We ran r²SCAN-D4//ωB97X-D3(BJ) on the gas-phase oxidative addition Rh(C2H4)(acac) + SiH2Cl2 → Rh(SiH2Cl)(C2H4)(acac)Cl (acac: acetylacetonate) (remark: the same calculation in ωB97M-V missed its lab check on transition metals' reaction enthalpies; the bond is only partly broken in the product) and found that its reaction enthalpy at 298 K is -142.3 kJ/mol.
When the gas-phase reaction MoOF3 → MoF3 + O is calculated with r²SCAN-D4//PBE0-D3(BJ) (remark: not checked against measurements), the reaction enthalpy at 298 K is 609.2 kJ/mol.
When TaF5 + N2H4 → Ta(NH2NH)F4 + HF (gas-phase protonolysis) is calculated with PBE0-D3(BJ)//ωB97X-D3(BJ) (remark: the same calculation in ωB97M-V missed its lab check on transition metals' reaction enthalpies), the reaction enthalpy at 298 K is 23.2 kJ/mol.
When BBr3 + SiH2Cl2 → BBr2Cl + SiH2BrCl (gas-phase ligand exchange) is calculated with PBE0-D3(BJ)//ωB97X-D3(BJ) (remark: not checked against measurements), the reaction enthalpy at 298 K is -6.7 kJ/mol.